Calculated properties

r2SCAN run on AgBeF3 [C2/c] finished: effective hole mass parallel to b = 9.5 mₑ, m_h at 3° to the (100) plane normal = 11 mₑ
r2SCAN+rVV10 run on NaAgMgBr4 [Imma] finished: m_h* along a = 0.72 mₑ, m_h* along c = 1.9 mₑ, effective hole mass parallel to b = 6.4 mₑ
r2SCAN run on Ag2BeSnS4 [I-42m] finished: in-plane (ab) hole effective mass = 1.0 mₑ, m_h* along c = 0.86 mₑ
r2SCAN run on Li2CdZnP2 [R3m] finished: in-plane (ab) hole effective mass = 0.34 mₑ, m_h* along c = 0.76 mₑ
r2SCAN+rVV10 run on ordered TlI0.4Br0.6 [C2/m] finished: m_h* at 16° from [101] = 0.45 mₑ, m_h* at 8° from [10−1] = 0.52 mₑ, effective hole mass parallel to b = 0.86 mₑ
r2SCAN+rVV10 run on Cs6HF5 [C2/m] finished: m*_h (∥ [10−1]) = 8.3 mₑ, m*_h (∥ [101]) = 16 mₑ
r2SCAN run on NaNb3Te4O16 [P2_1/m] finished: m_h* along a = 1.8 mₑ, effective hole mass parallel to b = 5.1 mₑ, effective mass of holes along c* = 7.4 mₑ
r2SCAN run on PaGeO4F [C2/m] finished: m_h* at 20° from [101] = 1.3 mₑ, m_h* at 2° from [10−1] = 4.4 mₑ, effective hole mass parallel to b = 5.8 mₑ
r2SCAN+rVV10 run on NpI2Cl3 [Imm2] finished: effective hole mass parallel to b = 0.74 mₑ, m_h* along c = 20 mₑ
r2SCAN+U run on MnVO(PO4) [P-1] finished: m_h* at 9° from [01−1] = 17 mₑ, m_h* at 10° from [1−1−1] = 29 mₑ, m_h at 18° to the (100) plane normal = 41 mₑ
r2SCAN+rVV10 run on Cs3Ho3PuS8 [R-3m] finished: in-plane (ab) hole effective mass = 1.3 mₑ, m_h* along c = 10 mₑ
r2SCAN run on TbAgSe2 [I4_1md] finished: in-plane (ab) hole effective mass = 0.34 mₑ, m_h* along c = 3.8 mₑ
r2SCAN+rVV10 run on Tl3Y3SnS8 [R-3m] finished: in-plane (ab) hole effective mass = 0.90 mₑ, m_h* along c = 0.23 mₑ
r2SCAN run on AgScS2 [C2/m] finished: effective hole mass parallel to b = 0.23 mₑ, m_h at 12° to the (100) plane normal = 0.55 mₑ, hole mass 12° off the c-axis = 0.90 mₑ
r2SCAN+rVV10 run on Sr2HgAs2 [Cmc2_1] finished: m_h* along a = 0.15 mₑ, effective hole mass parallel to b = 0.70 mₑ, m_h* along c = 1.2 mₑ
r2SCAN run on ZrH2Te [R3m] finished: in-plane (ab) hole effective mass = 0.23 mₑ, m_h* along c = 0.85 mₑ
r2SCAN+rVV10 run on C17H13BrO2Se [P-1] finished: m_h* along a = 2.9 mₑ, m_h* at 6° from [01−1] = 18 mₑ
r2SCAN+U run on ZnMnAs2O7 [P21/c] finished: effective hole mass parallel to b = 2.8 mₑ, m_h* along a = 8.8 mₑ
r2SCAN+U+rVV10 run on CuFeI4 [I-4] finished: in-plane (ab) hole effective mass = 2.7 mₑ, m_h* along c = 2.1 mₑ
r2SCAN run on Ba2CaPbF8 [I4/mmm] finished: in-plane (ab) hole effective mass = 1.9 mₑ
r2SCAN+U+rVV10 run on MgMnBr6 [P-31m] finished: in-plane (ab) hole effective mass = 1.6 mₑ, m_h* along c = 2.6 mₑ
r2SCAN run on K2NaPuO5 [Immm] finished: effective hole mass parallel to b = 2.6 mₑ, m_h* along a = 4.9 mₑ, m_h* along c = 12 mₑ
r2SCAN+U+rVV10 run on V3SIBr6 [Cm] finished: m*_h (∥ [10−1]) = 2.2 mₑ, effective hole mass parallel to b = 8.5 mₑ, hole mass 25° off the ab-plane normal = 8.8 mₑ
r2SCAN+rVV10 run on Tl2LaHoS4 [P2/m] finished: effective mass of holes along c* = 0.24 mₑ, effective hole mass parallel to b = 0.62 mₑ, m_h* along a = 0.62 mₑ
r2SCAN run on Cs2CaZnF6 [P-3m1] finished: in-plane (ab) hole effective mass = 23 mₑ, m_h* along c = 44 mₑ
r2SCAN+U run on V3O4F2 [Pc] finished: hole mass 5° off the c-axis = 4.1 mₑ, effective hole mass parallel to b = 6.3 mₑ, m_h at 5° to the (100) plane normal = 11 mₑ
r2SCAN+rVV10 run on WMoSe3S [P3m1] finished: in-plane (ab) hole effective mass = 0.72 mₑ, m_h* along c = 4.9 mₑ
r2SCAN run on SrHoSi4N7 [P6_3mc] finished: in-plane (ab) hole effective mass = 5.9 mₑ, m_h* along c = 0.81 mₑ
r2SCAN+rVV10 run on Tl3PbIn3Br8 [R-3m] finished: in-plane (ab) hole effective mass = 0.43 mₑ, m_h* along c = 0.39 mₑ
r2SCAN run on strontium lanthanum gallate [Cmcm] finished: effective hole mass parallel to b = 2.0 mₑ, m_h* along a = 2.2 mₑ, m_h* along c = 3.4 mₑ
r2SCAN+rVV10 run on Rb6BrCl2F3 [C2/m] finished: effective hole mass parallel to b = 0.99 mₑ
r2SCAN run on AgSb5O13 [Cmcm] finished: m_h* along c = 6.8 mₑ, m_h* along a = 20 mₑ, effective hole mass parallel to b = 26 mₑ